Computed values

Q: What does DFT (LDA) give for K2AgLiTeSe [I212121] (remark: doubtful)?
A: The hole mass (harmonic mean over directions) is 0.403 m_e.

Q: What does vdW-DF2 give for Na2WO2F4 [C2/m] (remark: doubtful)?
A: The hole mass (harmonic mean over directions) is 3.047 m_e.

Q: What does BEEF-vdW give for K2LiScI3Br3 [Cm] (remark: doubtful)?
A: The hole mass (harmonic mean over directions) is 1.443 m_e.

Task: estimate the DFT-PBEsol result for HfTi2Pt4P4 [I-42m].
Answer: hole mass (harmonic mean over directions) 1.529 m_e, shear modulus (Hill average) 41.61 GPa, Young's modulus (Hill average) 114.1 GPa, elastic constant C11 183.1 GPa and elastic constant C12 134.0 GPa

Task: estimate the r²SCAN+D3(BJ) result for BiAlSb2S6 [R3m].
Answer: hole mass (harmonic mean over directions) 1.023 m_e

Q: What does DFT-PBEsol give for Na2TlPBr6 [R-3]?
A: The hole mass (harmonic mean over directions) is 0.326 m_e, the shear modulus (Hill average) is 7.39 GPa, the Young's modulus (Hill average) is 18.79 GPa, the elastic constant C11 is 28.64 GPa and the elastic constant C12 is 11.14 GPa.

Q: What does rev-vdW-DF2 give for Ca4ZnCdAs4 [Cm]?
A: The hole mass (harmonic mean over directions) is 0.243 m_e.

Task: estimate the optPBE-vdW result for Sc3LuO6 [P3m1].
Answer: hole mass (harmonic mean over directions) 0.903 m_e